* AuAlCl4 in C2/m: PBE+D3(BJ) shortest Al–neighbor distance in the first coordination shell 2.316 angstrom, maximum distance from Al to its first-shell neighbors 2.365 angstrom
* Al6Sb5As in Pm: DFT-PBEsol shortest Al–neighbor distance in the first coordination shell 2.486 angstrom, maximum distance from Al to its first-shell neighbors 2.700 angstrom
* Cu3Al5 in Pm: DFT-PBE shortest Al–neighbor distance in the first coordination shell 2.564 angstrom, maximum distance from Al to its first-shell neighbors 2.954 angstrom
* ordered Ga0.25Al0.75N in Cm: DFT-PBEsol shortest Al–neighbor distance in the first coordination shell 1.885 angstrom, maximum distance from Al to its first-shell neighbors 1.911 angstrom
* Mn2AlSb in P21: DFT-PBE shortest Al–neighbor distance in the first coordination shell 2.514 angstrom, maximum distance from Al to its first-shell neighbors 3.142 angstrom
* InGa3Al2P6 in Cm: DFT-PBE shortest Al–neighbor distance in the first coordination shell 2.346 angstrom, maximum distance from Al to its first-shell neighbors 2.413 angstrom
* GaAlS3 in Cc: DFT (r2SCAN) shortest Al–neighbor distance in the first coordination shell 2.183 angstrom, maximum distance from Al to its first-shell neighbors 2.301 angstrom
* Ni3Al4 in C2/m: DFT-PBEsol shortest Al–neighbor distance in the first coordination shell 2.375 angstrom, maximum distance from Al to its first-shell neighbors 2.491 angstrom